Simulation summary

With HSE06 (relaxed in HSE06), we obtain for oxygen interstitial (O_i) in amorphous In-Ga oxide with In:Ga = 2:1 (remark: a learned potential made the glass; not checked against measurements, and a related check on crystals missed) a standard deviation over sites of the effective correlation energy U of 0.35 eV.